We ran r2SCAN+U on MnVF₄ [Cmmm, #65] and found that its density-of-states mass of conduction electrons is 0.35 m_0, its conduction band effective density of states Nc at 300 K is 5.2e+18 cm^-3, its energy distance to the next-lowest conduction band with the same spin orientation is 2.24 eV, its exchange splitting between the conduction band minima of the two spin channels is 0.25 eV, its effective hole mass is 13 m_0 and its DOS effective mass m*_DOS (holes) is 15 m_0.
When GaTaVO₆ [P4₂nm, #102] is calculated with r2SCAN+U, the density-of-states mass of conduction electrons is 21 m_0, the conduction band effective density of states Nc at 300 K is 2.4e+21 cm^-3, the energy distance to the next-lowest conduction band with the same spin orientation is 0.09 eV, the effective hole mass is 9.7 m_0, the DOS effective mass m*_DOS (holes) is 13 m_0 and the effective density of states for holes at T = 300 K is 1.2e+21 cm^-3.
When Cu₅Mn₂O₁₀ [P1̄, #2] is calculated with r2SCAN+U, the density-of-states mass of conduction electrons is 9.8 m_0, the conduction band effective density of states Nc at 300 K is 7.7e+20 cm^-3, the energy distance to the next-lowest conduction band with the same spin orientation is 0.01 eV, the effective hole mass is 9.1 m_0, the DOS effective mass m*_DOS (holes) is 9.5 m_0 and the effective density of states for holes at T = 300 K is 7.3e+20 cm^-3.
When C₆H₈CdN₁₀S₂ [P2₁/c, #14] is calculated with r2SCAN+rVV10, the density-of-states mass of conduction electrons is 4.2 m_0, the conduction band effective density of states Nc at 300 K is 2.2e+20 cm^-3, the energy offset of the second conduction band from the first is 0.00 eV, the effective hole mass is 5.5 m_0, the DOS effective mass m*_DOS (holes) is 6.5 m_0 and the effective density of states for holes at T = 300 K is 4.2e+20 cm^-3.